{"compound": "BeAl2ThN4", "space_group": "I-42m", "method": "HSE06", "calculated band gap Eg [eV]": 2.64}
{"compound": "(010)-oriented Bi2WO6 surface", "space_group": "P212121", "method": "r2SCAN", "surface energy [J/m²]": 0.45}
{"compound": "NaCaBiMoO6", "space_group": "P21", "method": "derived from HSE06, and from the study of self-trapping (r2SCAN, with the carrier's self-interaction removed), with any spin-orbit correction", "calculated Eg (incl. any SOC shift) − small electron polaron level depth [eV]": 1.74}
{"compound": "(51-2)-oriented CuBeGaSe3 surface", "space_group": "Cm", "method": "r2SCAN", "surface energy [J/m²]": 0.46}